Computed values

Crystal & Case & Theory & Remark & Adsorption energy (negative if bound) [eV] \\
\hline
Al(C2H5)3 adsorbed on (110)-oriented, Al/Ir-terminated IrAl after prior adsorption of 9.8 F atoms per nm² & simulation cell of 1.02 nm² in the surface plane & rev-vdW-DF2 & this method missed its lab check on clean surfaces; the surface itself rearranges; an adsorbed state may be short-lived; it may split as it lands; the layer has a lower arrangement that the search missed; the search may have missed a lower arrangement of the layer; may include a further rebuilding of the surface & -2.34 \\